Simulation summary

Compound, Symmetry, Method, Remark, Alloy formation enthalpy from the P43212 parent compounds Lu2Si2O7 and La2Si2O7 [meV atom⁻¹]
triclinic La5Lu3Si8O28, P1, HSE06 hybrid DFT, doubtful: it includes the strain energy of another functional's geometry, 18.22